First-principles data

At the HSE06@PBE level, tetragonal Zn$_3$P$_2$ (-1% uniaxial strain along [110]) shows a calculated bandgap energy of 1.04 eV. Experiment gives unstrained Zn3P2 (tetragonal, P42/nmc) a band gap of 1.5 eV (direct).
At the HSE06@PBE level, Pb2SO5 [C2/m] (-1% biaxial strain in the (001) plane) shows a calculated bandgap energy of 4.29 eV.